Computed values

Task: estimate the PBEsol result for YSc2Se3 [P-3m1].
Answer: modulus of rigidity (G) 39 GPa and Young modulus 102 GPa

Q: What does r2SCAN give for Cu7S3Cl4 [No. 156]?
A: The modulus of rigidity (G) is 12 GPa and the Young modulus is 33 GPa.

Q: What does r2SCAN give for BiLa5SrS7 [No. 1]?
A: The modulus of rigidity (G) is 32 GPa and the Young modulus is 81 GPa.

Task: estimate the PBEsol result for Ga3ZnKP4 [No. 160].
Answer: modulus of rigidity (G) 37 GPa and Young modulus 93 GPa

Task: estimate the PBEsol result for InCd12Na [No. 226].
Answer: modulus of rigidity (G) 13 GPa and Young modulus 35 GPa

Task: estimate the r2SCAN result for Pd17Ga5Th10O18 [I4/mmm].
Answer: modulus of rigidity (G) 59 GPa and Young modulus 160 GPa

Task: estimate the r2SCAN+rVV10 result for Al2Ge7Se [No. 119].
Answer: modulus of rigidity (G) 45 GPa and Young modulus 111 GPa

Task: estimate the r2SCAN result for Ce3La7Ca3N13 [No. 146].
Answer: modulus of rigidity (G) 52 GPa and Young modulus 137 GPa

Task: estimate the PBEsol result for ordered NbSe0.25S0.75 [No. 187].
Answer: modulus of rigidity (G) 100 GPa and Young modulus 253 GPa

Task: estimate the r2SCAN+rVV10 result for Sn3Bi2Te6 [No. 12].
Answer: modulus of rigidity (G) 24 GPa and Young modulus 57 GPa

Task: estimate the r2SCAN result for Co4HfSc [No. 216] (non-spin-polarized).
Answer: modulus of rigidity (G) 89.2 GPa and Young modulus 232 GPa

Task: estimate the r2SCAN+rVV10 result for ZrSiSe [No. 129].
Answer: modulus of rigidity (G) 73 GPa and Young modulus 179 GPa

Q: What does r2SCAN+rVV10 give for Ta2TiS6 [No. 162]?
A: The modulus of rigidity (G) is 34 GPa and the Young modulus is 83 GPa.

Q: What does r2SCAN+U give for VTiO4 [No. 109]?
A: The modulus of rigidity (G) is 118 GPa and the Young modulus is 307 GPa.

Task: estimate the r2SCAN+rVV10 result for Ga5P3Se3 [No. 26].
Answer: modulus of rigidity (G) 37 GPa and Young modulus 93 GPa

Task: estimate the r2SCAN+rVV10 result for ScAsTe3 [No. 62].
Answer: modulus of rigidity (G) 14 GPa and Young modulus 36 GPa